Crystal, Space group, Case, Theory, Remark, Result
hafnium (Hf), P63/mmc, interstitial Co diffusion, RPBE on r2SCAN geometries, not checked against measurements; a lower path may be missing; activation energies built on it missed their lab check, migration energy along [001] 0.23 eV; upper limit on the migration energy for diffusion in all three dimensions 0.43 eV
titanium diboride (TiB2), P6/mmm, interstitial Al diffusion, RPBE on r2SCAN geometries, not checked against measurements, "migration barrier within the (001) plane 2.35 eV; migration barrier in all three dimensions 2.75 eV; ΔE (true interstitial − most stable form, on a host atom's site) 2.20 eV; diffusion barrier between interstitial sites, excluding paths that rest on a host atom's site 0.15 eV"
diniobium nitride (Nb2N), P-31m, "Si diffusing by the vacancy mechanism, on the Nb sublattice, in a pair with one Nb vacancy", optB86b-vdW on r2SCAN geometries, not checked against measurements; activation energies built on it missed their lab check, migration barrier in all three dimensions 3.12 eV; energy of the highest solute–vacancy exchange transition state above the lowest-energy solute–vacancy pair 2.96 eV
RuSi, Pm-3m, Si vacancy, DFT (PBEsol), the same calculation in r2SCAN missed its lab check on diffusion in compounds, "migration barrier E_m 1.99 eV; activation enthalpy of diffusion, ΔH_f + ΔH_m, at stoichiometry and 300 °C 2.84 eV"